Calculated properties

Within r2SCAN + Landauer transport, Si at the Σ5(001) twist GB in fcc Al (occupying Al lattice sites, 1.25 solutes per nm²) (remark: this method missed its lab check on pure metals' clean boundaries; the solute changed the boundary's structure; may not be converged) is found to have an additional specific resistance due to the solute of 0.011 fΩ m², an AR of 0.293 fΩ m², a mean electron reflection probability of 30.0 % and a G/A (Landauer) of 1.025 ×10¹⁵ S/m². An In atom (bonded to 6 O; 2.46 Å from the defect) at interstitial H (charge -1; as a hydroxyl; nearest metals In at 2.5 Å, In at 2.5 Å, Zn at 2.5 Å, In at 2.8 Å and In at 3.0 Å) in amorphous In-Ga-Zn oxide (In:Ga:Zn = 4:1:1) was studied in LAK on r2SCAN geometries (remark: such values missed their lab check, which had only other elements; a learned potential made the glass; metals trap two of the electrons, and in HSE06 such forms are almost never as stable as charge +1; includes a lasting rearrangement of the glass; the sign means little, as η is near 1), where its ¹¹⁵In quadrupole coupling C_Q (eQV_zz/h) equals -175 MHz.